Calculated properties

Compound  Space group  System  Method  Remark  Result  observed
WSSe  P3m1  -  PBE+SOC  -  orientationally averaged effective hole mass (harmonic average) 1.011 m_e  -
CdSiAs2  R3m  neutral Cd vacancy, 28-atom cell  PBEsol  -  electronic density of states near the Fermi level (within about 0.4 eV) 0.319 states/eV per atom  -
palladium nickel germanide (PdNiGe2)  Pmn2_1, No. 31  -  SevenNet-l3i5 (machine-learned potential)  -  Voigt–Reuss–Hill shear modulus 30.38 GPa; VRH Young's modulus 84.63 GPa  -
Ta2AsP  P-6m2, No. 187  (11-20)-oriented surface, t_film = 5.0 Å  PBE  -  calculated bandgap 0.00 eV  -
Al5P2As3  R3m, No. 160  neutral V_As defect (site 3 of 3), 40-atom supercell  PBE  doubtful: the moment doesn't fit the electron count, so bands are partly filled on this k-mesh  calculated max. energy gap near E_F 0.271 eV; calculated HOMO-LUMO energy gap ΔE_HL 0.000 eV  -
Bi6Te6SeS2  -  two-dimensional crystal  LDA  -  VBM depth below vacuum 5.69 eV  -
Zn4SeS3  P-43m, No. 215  -  HSEsol  doubtful: it includes the strain energy of another functional's geometry  enthalpy of mixing ΔH_mix from the F-43m end members ZnS and ZnSe 7.247 meV atom⁻¹  -
θ-alumina  -  -  PBE  doubtful: it includes the strain energy of another functional's geometry  formation enthalpy -2.93 eV/atom  Al2O3 (corundum (α), R-3c): formation enthalpy -399.09 kcal/mol (298 K)
MnFeNi2  I-4m2  (100) surface, 3.6 Å film  PBE  -  electron work function 4.06 eV  -
NiClI  R3m, No. 160  two-dimensional crystal, thickness 1 layer  PBE+D3(BJ)  -  maximum site-projected spin moment 1.367 μB  -
Ni2SeTe  R3m  sheet, 2 layers  optB88-vdW  doubtful  electron work function 4.98 eV  -
SnGeSi6  Amm2, No. 38  -  GFN1-xTB (tight binding)  -  mean atomic volume 23.2 Å³ per atom  -
Si2CGe  Cm, No. 8  -  PBEsol  -  formation enthalpy 0.30 eV/atom  -
In3Ga2Al3N8  P3m1  neutral Al-on-In antisite (site 1 of 3), 48-atom cell  PBE  -  calculated max. energy gap near E_F 0.459 eV; calculated HOMO-LUMO energy gap ΔE_HL 0.459 eV  -
rubidium potassium gold oxide (RbK2AuO)  P4/mmm, No. 123  -  MACE-MPA-0 (machine-learned potential)  -  formation enthalpy -0.78 eV/atom  -
niobium disulfide (NbS2)  -  neutral V_Nb defect in a sheet, 36-atom host supercell, S-rich regime  optB88-vdW  doubtful: it includes the strain energy of another functional's geometry  formation energy E_f 2.21 eV  -